Calculated properties

hexagonal TiSn (P63/mmc)
functional: HISS
lowest optical phonon at the zone centre (negative if imaginary): 126.8 cm⁻¹

rhombohedral SrBi2HfO6 (R3), at 3 GPa
functional: HSE06
lowest optical phonon at the zone centre (negative if imaginary): 76.28 cm⁻¹

orthorhombic Ba2Ge3Sn (Pmm2)
functional: PET-OMat-S (machine-learned potential)
lowest optical phonon at the zone centre (negative if imaginary): 27.94 cm⁻¹

BaPbW2O8 (I-4m2)
functional: r2SCAN
lowest optical phonon at the zone centre (negative if imaginary): 18.58 cm⁻¹

tetragonal WCo3Al2 (P4/mmm), -1.5% biaxial strain in the (001) plane
functional: PET-OMat-S (machine-learned potential)
lowest optical phonon at the zone centre (negative if imaginary): 123.7 cm⁻¹

rhombohedral CaAgSeI (R-3m), on the lattice of CaAgTeI
functional: PET-OMat-S+D3(BJ) (machine-learned potential)
lowest optical phonon at the zone centre (negative if imaginary): 15.87 cm⁻¹

Zr3GeO8 (Pmmm)
functional: PBEsol
lowest optical phonon at the zone centre (negative if imaginary): 65.60 cm⁻¹
mean electronic relative permittivity: 5.191
long-wavelength refractive index (mean over directions): 2.278

NbNiPd (I4mm)
functional: HSE06
remark: doubtful: differences from other cells or methods may come from unequal k-meshes, smearings or other settings
lowest optical phonon at the zone centre (negative if imaginary): 155.4 cm⁻¹